formula & symmetry & method & result \\
\hline
TiFe6Ga6 & Immm & DFT-r2SCAN & site moments (Ti) -0.08 μB \\
Rb$_7$O$_2$Cl$_3$ & I4/mmm & r²SCAN+rVV10 & electron effective mass 0.47 electron masses \\